DFT results

compound	space group	case	theory	remark	result
Ir<sub>3</sub>Co<sub>4</sub>Pt	P4mm, No. 99	-	DFT-HSE06	-	total magnetic moment per atom 1.5 μ_B/atom
Sc5Co4Pd	P4/mmm	(110) surface, 8.7 Å film	EV93	-	density of electronic states g(E) within roughly 0.2 eV on either side of the Fermi level 0.896 states/eV per atom
GaAl2P2As	Cm	neutral As vacancy, 36-atom cell	BLYP	-	computed width of the largest electronic gap close to E<sub>F</sub> 0.843 eV; computed electronic gap between occupied and empty levels 0.000 eV
ordered GaSe<sub>0.75</sub>S<sub>0.25</sub>	C2/m, No. 12	two-dimensional (2D) nanosheet, 3 layers thick	DFT (LDA)	doubtful	E<sub>vac</sub> − E<sub>VBM</sub> 5.4 eV
Mg<sub>4</sub>Pt<sub>2</sub>GaGe	P-6m2, No. 187	(11-20)-oriented surface, 10.9 Å slab	rMS-RPBEl	doubtful	density of electronic states g(E) within roughly 0.2 eV on either side of the Fermi level 0.391 states/eV per atom
Al<sub>2</sub>B<sub>2</sub>PSb<sub>2</sub>As	Cm, No. 8	-	TM	-	density of electronic states g(E) within roughly 0.4 eV on either side of the Fermi level 0.120 states/eV per atom
TiVRu	I4mm, No. 107	-	r2SCAN+SOC	-	density of electronic states g(E) within roughly 0.4 eV on either side of the Fermi level 0.497 states/eV per atom
V<sub>3</sub>InC<sub>2</sub>	P6<sub>3</sub>/mmc, No. 194	neutral In<sub>V</sub> defect (3-fold site), supercell size: 48 atoms	DFT-r2SCAN	-	density of electronic states g(E) within roughly 0.4 eV on either side of the Fermi level 0.577 states/eV per atom
Ca<sub>4</sub>MgAg<sub>3</sub>	P4/mmm, No. 123	neutral O<sub>i</sub> defect, 32-atom cell, μ<sub>i</sub> = μ<sub>i</sub>(pure element)	DFT-r2SCAN	-	defect formation energy -5.1 eV
Zr4CoAg	P4/mcc	(101) surface, 4.1 Å film	DFT-r2SCAN	-	work function Φ 3.5 eV
Y<sub>4</sub>Zn<sub>3</sub>Al	R-3m, No. 166	-	DFT-r2SCAN	-	a-axis lattice constant 5.059 Å; length of lattice vector c 24.81 Å
In<sub>3</sub>Ga<sub>3</sub>AlSb<sub>7</sub>	Cm, No. 8	-	DFT-r2SCAN	-	a-axis lattice constant 14.80 Å; b 4.466 Å; length of lattice vector c 13.41 Å
Ba2Ca2SbBiS	I4mm	(100) surface, 5.2 Å film	DFT-r2SCAN	-	γ<sub>surf</sub> 0.5 J/m2
Ti<sub>2</sub>PdSi<sub>2</sub>	P4/mbm, No. 127	-	optB88-vdW	doubtful: it includes the strain energy of another functional's geometry	enthalpy of formation -0.7 eV per atom
La2RhSn4	Amm2	(010) surface, 11.5 Å film	DFT-PBEsol	-	density of electronic states g(E) within roughly 0.2 eV on either side of the Fermi level 0.766 states/eV per atom
Hf2Ta2C3	C2/m	-	DFT-PBEsol	-	lowest optical-branch frequency at the BZ center (negative for an imaginary mode) 123.1 1/cm
Ir<sub>2</sub>NiO<sub>6</sub>	P4<sub>2</sub>/mnm, No. 136	(1 0 0)-oriented surface, 6.6 Å slab	PET-OMat-S (machine-learned potential)	-	γ<sub>surf</sub> 1.6 J/m2
MgNi<sub>5</sub>	Cmmm, No. 65	(0 1 0)-oriented surface, 10.7 Å slab	DFT-HSE06	doubtful: the run may have ended in a false, metastable or unconverged electronic or spin state	work function Φ 3.9 eV
CuSnBiSe<sub>3</sub>	P2<sub>1</sub>/m, No. 11	-	DFT-PBEsol	-	compression modulus 40 GPa
La<sub>4</sub>Ag<sub>2</sub>O	I4/mmm, No. 139	(0 0 1)-oriented surface, 15.1 Å slab	DFT-PBEsol	-	γ<sub>surf</sub> 0.7 J/m2
FeCoSi	P-62m, No. 189	(10-10)-oriented surface, 15.2 Å slab	DFT-PBEsol	-	work function Φ 4.7 eV
Hf6Ta2Si2GeC	C2	-	optB86b-vdW	-	density of electronic states g(E) within roughly 0.4 eV on either side of the Fermi level 0.410 states/eV per atom
Ni<sub>2</sub>AuInSb	P3m1, No. 156	neutral Ni<sub>i</sub> defect, supercell size: 45 atoms	DFT (LDA)	-	density of electronic states g(E) within roughly 0.4 eV on either side of the Fermi level 0.462 states/eV per atom
Ni<sub>8</sub>Cu<sub>3</sub>	C2/m, No. 12	-	DFT-r2SCAN	-	density of electronic states g(E) within roughly 0.4 eV on either side of the Fermi level 1.077 states/eV per atom; spin polarization near the Fermi level -68.15 %; largest on-site spin moment 0.773 μB
In<sub>2</sub>Ga<sub>4</sub>P<sub>3</sub>As<sub>3</sub>	P-4m2, No. 115	neutral H<sub>i</sub> defect, supercell size: 24 atoms	DFT-HSE06	doubtful	computed width of the largest electronic gap close to E<sub>F</sub> 0.499 eV
BSi<sub>2</sub>P	I-42d, No. 122	Al<sub>B</sub> defect, sublattice concentration 1/10	PET-OMat-S (machine-learned potential)	-	energy of substitution 1.9 eV
Sc<sub>3</sub>N<sub>2</sub>	P-3m1, No. 164	neutral H<sub>i</sub> defect, Sc-rich environment, 35 atoms per supercell	PET-OMat-S (machine-learned potential)	-	defect formation energy -0.8 eV
NaLiS	P4/nmm, No. 129	Pb<sub>Na</sub> defect, 25% Pb doping	r2SCAN+rVV10	-	total magnetization of the cell 1 μB; largest on-site spin moment 0.338 μB
InGa<sub>2</sub>AlAs<sub>4</sub>	Pmm2, No. 25	neutral Al<sub>In</sub> defect, 32-atom cell, μ<sub>i</sub> = μ<sub>i</sub>(pure element)	DFT-r2SCAN	-	defect formation energy -0.5 eV
Ag<sub>4</sub>In	R-3m, No. 166	(10-11)-oriented surface, 10.3 Å slab	DFT-r2SCAN	-	γ<sub>surf</sub> 0.6 J/m2
BeP<sub>2</sub>	C2/c, No. 15	(0 0 1)-oriented surface, 11.2 Å slab	DFT-r2SCAN	-	E<sub>vac</sub> − E<sub>VBM</sub> 4.5 eV
CoCuAu<sub>4</sub>Sn<sub>8</sub>	P-1, No. 2	-	SevenNet-0 (machine-learned potential)	-	compression modulus 65 GPa